First-principles data

Formula & Symmetry & Functional & Formation enthalpy [eV atom⁻¹] \\
\hline
orthorhombic SrRhO$_{2}$ & Cmcm & DFT-r2SCAN & -1.86 \\
Yb4Ge3Si & Pmm2 & DFT-r2SCAN & -0.80 \\